{"formula": "3C-SiC", "sg": "No. 216", "case": "B(i), +3 charge state, 1 × 10²⁰ defects per cm³, excluding phonon scattering by free carriers", "xc": "r2SCAN + T-matrix and Boltzmann transport", "remark": "this method missed its lab check on dopants that give free carriers; the defect's scattering is probably a little low; may not be converged in the phonon mesh", "κ_L (300 K, massless defect, IFC perturbation only) [W m-1 K-1]": 353}
{"formula": "rhombohedral ZnInGaO4", "sg": "No. 160", "case": "Sc(Zn), orientationally averaged, ordered configuration, 1×10²⁰ cm⁻³ defects in the +1 charge state, without scattering by free carriers", "xc": "PBEsol (partly with r2SCAN force constants) + T-matrix and Boltzmann transport", "remark": "the same calculation in r2SCAN missed its lab check on dopants that give free carriers; the real, disordered material conducts heat much less well", "lattice thermal conductivity at 300 K with defect scattering from the mass difference only [W m-1 K-1]": 22.8}
{"formula": "wurtzite AlN", "sg": "No. 186", "case": "Y(Al), isotropic average, with 1e20 neutral defects per cm³", "xc": "HSE06 (partly with r2SCAN force constants) + T-matrix and Boltzmann transport", "remark": "the same calculation in r2SCAN missed its lab check", "κ_L (300 K, boundary MFP 20 nm) [W m-1 K-1]": 29.0, "κ_L (300 K, boundary MFP 100 nm) [W m-1 K-1]": 58.6, "κ_L (300 K, boundary MFP 1000 nm) [W m-1 K-1]": 88.4}